Within r²SCAN, tulameenite (FePt2Cu) is found to have a CIE 1976 lightness of 83, a CIELAB a* (+ red, − green) of 2, a b* value of -1 and a metric chroma C*ab of 2.